* cadmium metagermanate ilmenite(10-11) surface (space group R-3): DFT (r2SCAN) surface energy 0.97 J/m²
* Fr2 O10 Sr2 Ta3 (space group I4/mmm): r2SCAN+rVV10 calculated band gap 0.00 eV
* N4 Sc1 Ti2 Zr2 (space group C2/m): DFT (r2SCAN) shear modulus 150 GPa, Young's modulus 365 GPa
* Gd3IrTe2 (space group P21/m): r2SCAN+rVV10 largest atomic moment 7.18 μB, magnetisation 0.52 T, size of the spin polarisation at Fermi level 9 %, lead of parallel spins over the best other order -10 meV per magnetic atom
* As2 Ca1 In2 (space group P6_3/mmc): the study of doping limits (r2SCAN, against HSE06's band edges) p-type doping limit above the valence-band top -1.18 eV, n-type doping limit below the conduction-band bottom -0.26 eV
* S1 Se5 (space group P1): r2SCAN+rVV10 bulk modulus 15 GPa
* Ag1 C1 Ti2 (space group Cmcm): DFT (r2SCAN) volume 13.9 Å³ per atom
* V7Ge4 (space group P63/mmc): DFT (r2SCAN) volume 14.2 Å³ per atom